First-principles data

* gallium orthotantalate in Pnc2: r2SCAN shifted to the HSE06 gap onset of direct absorption at 1 per μm 5.31 eV, computed onset above band gap 0.19 eV, onset of direct absorption at 10 per μm 5.57 eV, direct absorption at 589 nm 0.00 per μm, efficiency of an ideal solar cell 0.5 μm thick by direct absorption 0.0 %
* Fr₂KCeF₆ in Fm3̄m: r2SCAN+U nearest neighbours (Ce–F) 2.29 Å, nearest neighbours (K–F) 2.57 Å, nearest neighbours (Fr–F) 3.44 Å
* CaRh₂IrGa₄ in R3̄m: r2SCAN wavelength (dip in reflectance) 420 nm, reflectance (dip in reflectance) 41 %
* CoGeTeO₆ in P3̄1c: r2SCAN+U field gradient Vzz (Co) 8.89 ×10²¹ V/m², field gradient's asymmetry (Co) 0.00, quadrupole coupling size (Co) 90.3 MHz, highest NQR line (Co) 19.3 MHz, field gradient Vzz (Ge) 2.32 ×10²¹ V/m², field gradient's asymmetry (Ge) 0.00